Computed values

Compound, Symmetry, System, Theory, Remark, Net spin on the atom (in its Voronoi cell) [electrons]
orthorhombic HfO2, "Pca21, no. 29", "F_O–Va_O, charge 0, spin 1/2, on the O site with 3 Hf at a mean 2.10 Å and the O site with 4 Hf at a mean 2.18 Å, about C1 symmetry, nucleus: Hf with 7 O at 2.03 to 2.26 Å, 5.9 Å from the atom with the most spin", PBEsol on HSE06 geometries, the electron may be partly the host's own, 0.004